First-principles data

With RPBE, we obtain for a single Ru adatom on 1 ML pseudomorphic Pd/Cu(111) (remark: not checked against measurements; the adatom is metastable, as it's lower once it enters or rearranges the surface; it may sink or react before it hops; the adatom is partly embedded, or the surface buckles under it; the added element's arrangement is assumed) an activation energy for adatom hopping along the easiest direction of 0.228 eV and an E_exch, barrier for swapping with a top-layer atom of 0.627 eV.